Simulation summary

NiV2Se6 [C2/m], S on the Se site (S_{Se}) (site 2 of 3), 1-in-18 replacement by r2SCAN+SOC → electronic density of states near the Fermi level (within about 0.4 eV) 0.300 states/eV per atom
ScCu2Zn10 [P-1], neutral C at an interstitial site (C_{i}), simulation box of 26 atoms by r2SCAN → electronic density of states near the Fermi level (within about 0.4 eV) 0.284 states/eV per atom
CoNi3Cu4 [P4mm], neutral Co vacancy, 32-atom cell by r2SCAN → electronic density of states near the Fermi level (within about 0.4 eV) 0.733 states/eV per atom, spin polarization near the Fermi level -57.98 %, total spin moment per cell 12.96 μ_B, max. atomic spin moment ms 2.087 μ_B
Ti3TaC2N2 [R-3m], vanadium on the Ta site, 1-in-4 replacement by PBEsol → electronic density of states near the Fermi level (within about 0.4 eV) 0.377 states/eV per atom
ScPd2In7 [I4/mmm], neutral vacant In site (VIn) (4-fold site), simulation box of 30 atoms by PBEsol → electronic density of states near the Fermi level (within about 0.4 eV) 0.397 states/eV per atom
Mo6PtAl [P-4m2], neutral Al-on-Pt antisite defect (AlPt), simulation box of 32 atoms by HSE06 → electronic density of states near the Fermi level (within about 0.4 eV) 0.522 states/eV per atom
Hf3Zr3GaBi2 [P-62m] by LDA → electronic density of states near the Fermi level (within about 0.4 eV) 0.458 states/eV per atom
Ca3Pt4Ga4 [I-42m] by r2SCAN → electronic density of states near the Fermi level (within about 0.4 eV) 0.306 states/eV per atom
Mg3FeAl9Si5 [P-62m], Zn on the Al site (ZnAl) (3-fold site), 1-in-18 replacement by PBEsol → electronic density of states near the Fermi level (within about 0.4 eV) 0.241 states/eV per atom
Ca3Au9Sn2 [C2/m], Zr substituting for Ca (18-fold site), 1 in 6 by r2SCAN+D3(BJ) → electronic density of states near the Fermi level (within about 0.4 eV) 0.388 states/eV per atom
ordered Sn0.5Ge0.4Si0.1 [Cm] by r2SCAN → electronic density of states near the Fermi level (within about 0.4 eV) 0.059 states/eV per atom
MoVW2Se8 [P2] by LDA → electronic density of states near the Fermi level (within about 0.4 eV) 0.399 states/eV per atom
Ag7Cu [I4/mmm] by LDA → electronic density of states near the Fermi level (within about 0.4 eV) 0.280 states/eV per atom
ordered Cd0.75Hg0.25SnTe2 [C2/m] by PBEsol → electronic density of states near the Fermi level (within about 0.4 eV) 0.320 states/eV per atom
TiS [P-6m2], Au on the Ti site (AuTi), 1-in-18 replacement by GFN1-xTB (tight binding) → electronic density of states near the Fermi level (within about 0.4 eV) 2.441 states/eV per atom
Fe7Co [P-6m2], Mn on the Fe site (MnFe) (site 2 of 4), x_Mn = 3.57% by r2SCAN (remark: doubtful: the cells may be in different spin or electronic states, so their differences needn't come from the stated change) → electronic density of states near the Fermi level (within about 0.4 eV) 1.028 states/eV per atom
LaGe3 [R-3m] by WC → electronic density of states near the Fermi level (within about 0.4 eV) 0.467 states/eV per atom
ScNi4Zn [F-43m], neutral Zn-on-Ni antisite defect (ZnNi), simulation box of 24 atoms by HSE06 → electronic density of states near the Fermi level (within about 0.4 eV) 0.393 states/eV per atom
Nb2Si3C5 [P3m1], N on the C site (NC) (site 3 of 5), 1-in-20 replacement by r2SCAN → electronic density of states near the Fermi level (within about 0.4 eV) 0.315 states/eV per atom
TaSn4Se10 [P-3m1], neutral vacant Se site (VSe) (site 5 of 5), simulation box of 45 atoms by optB88-vdW (remark: doubtful: the cells may differ in a second way, such as a distortion that only some of them made, so their differences needn't come from the stated change) → electronic density of states near the Fermi level (within about 0.4 eV) 0.185 states/eV per atom
PbSnS2 [P3m1], neutral H interstitial, 36-atom cell by HSE12s → electronic density of states near the Fermi level (within about 0.4 eV) 0.165 states/eV per atom
Hf2TiC3 [P-3m1], neutral Hf-on-Ti antisite defect (HfTi), simulation box of 48 atoms by HSE06 → electronic density of states near the Fermi level (within about 0.4 eV) 0.106 states/eV per atom
Y8Ge3PS4 [R-3m], neutral vacant S site (VS) (site 1 of 2), simulation box of 32 atoms by PBEsol → electronic density of states near the Fermi level (within about 0.4 eV) 0.335 states/eV per atom
V2CoAl [I4/mmm], neutral Al vacancy, 32-atom cell by PBEsol → electronic density of states near the Fermi level (within about 0.4 eV) 0.944 states/eV per atom, spin polarization near the Fermi level 1.59 %, total spin moment per cell 1.896 μ_B, max. atomic spin moment ms 0.414 μ_B
LaYZn4Ga4 [Cmmm] by SOGGA11 → electronic density of states near the Fermi level (within about 0.4 eV) 0.344 states/eV per atom
Y3IrPdAgIn3 [P3] by r2SCAN-L → electronic density of states near the Fermi level (within about 0.4 eV) 0.537 states/eV per atom
TiCrN2 [P-3m1], In on the Cr site (InCr) (site 2 of 2), 1-in-12 replacement by r2SCAN (remark: not the ground state) → electronic density of states near the Fermi level (within about 0.4 eV) 0.257 states/eV per atom, spin polarization near the Fermi level -11.86 %, total spin moment per cell 29 μ_B, max. atomic spin moment ms 2.664 μ_B
NbS [P3m1] by optB88-vdW → electronic density of states near the Fermi level (within about 0.4 eV) 0.564 states/eV per atom
Ti2WMoS8 [Imm2], neutral W-on-Ti antisite, 24-atom cell by HSE06+D3(BJ) (remark: doubtful: the average over energy may be far from the value at the Fermi level itself, and can even change the other way) → electronic density of states near the Fermi level (within about 0.4 eV) 0.211 states/eV per atom
YTaAl [P4/nmm], neutral vacant Y site (VY), simulation box of 24 atoms by BLYP → electronic density of states near the Fermi level (within about 0.4 eV) 0.960 states/eV per atom
YZrZn4 [F-43m], neutral vacant Zr site (VZr), simulation box of 24 atoms by r2SCAN → electronic density of states near the Fermi level (within about 0.4 eV) 0.757 states/eV per atom
LaNi2Al5 [Immm], Cu on the Ni site (CuNi), 1-in-8 replacement by r2SCAN → electronic density of states near the Fermi level (within about 0.4 eV) 0.318 states/eV per atom